Computed values

r2SCAN on HSE06 geometries run on bixbyite diindium trioxide (Ia-3), In vacancy, charge +1, spin 1, on the In site with 6 O at a mean 2.19 Å, about C1 symmetry, nucleus: In with 6 O at 2.13 to 2.20 Å, 2.17 Å from the atom with the most spin (remark: a lower, rearranged state exists; the state is in doubt) finished: CQ(¹¹⁵In) = -111 MHz, Voronoi spin population of the atom = -0.004 electrons
PBEsol on HSE06 geometries run on InGaZnO4 (indium gallium zinc oxide) (P2/m), N interstitial defect, Ga and Zn ordered in rows, charge +2, spin 1/2, about Cs symmetry, nucleus: In with 6 O at 2.10 to 2.39 Å, 3.07 Å from the atom with the most spin, mean of 2 alike (remark: the sign means little, as η is near 1) finished: CQ(¹¹⁵In) = 186 MHz